Simulation summary

Compound; Symmetry; System; Theory; Result
UAs; Fm-3m, No. 225; (001) surface plane, 17.1 Å film; DFT-PBEsol; "mean NN distance 2.811 Å; extent of the slab's atomic coordinates along the surface normal 14.57 Å; shortest nearest-neighbor distance 2.752 Å"
YSeO3F; P21/c; (001) surface, 3.5 Å film; DFT-HSE06; "mean NN distance 1.786 Å; extent of the slab's atomic coordinates along the surface normal 4.298 Å; shortest nearest-neighbor distance 1.661 Å"
SrPtZn; Pnma, No. 62; (010) surface plane, 8.9 Å film; DFT-r2SCAN; "mean NN distance 2.734 Å; extent of the slab's atomic coordinates along the surface normal 6.771 Å; shortest nearest-neighbor distance 2.523 Å"
ScInZnSe3; P2_1/m, No. 11; (010) surface plane, 3.9 Å film; DFT-r2SCAN; "mean NN distance 2.530 Å; extent of the slab's atomic coordinates along the surface normal 2.954 Å; shortest nearest-neighbor distance 2.356 Å"
K2Li2ThS4; C2/m, No. 12; (010) surface plane, 4.1 Å film; DFT-HSE06; "mean NN distance 2.549 Å; extent of the slab's atomic coordinates along the surface normal 3.985 Å; shortest nearest-neighbor distance 2.338 Å"
In4PAsSb2; P3m1; (11-20) surface, 11.0 Å film; DFT-r2SCAN; "mean NN distance 2.662 Å; extent of the slab's atomic coordinates along the surface normal 9.827 Å; shortest nearest-neighbor distance 2.492 Å"
LiInF3; -; (001) film, about 13 Å thick (on the ordered crystal's own axes), with Al for the outermost In; DFT-PBEsol; "mean NN distance 1.856 Å; thickness d from the bottommost to the topmost atom 10.72 Å; distance from a substituent to the closest unsubstituted atom of the slab 1.690 Å"
CrCo5Al4; P4/mmm, No. 123; (110) surface plane, 4.0 Å film; DFT-PBEsol; "mean NN distance 2.376 Å; extent of the slab's atomic coordinates along the surface normal 2.376 Å; shortest nearest-neighbor distance 2.245 Å"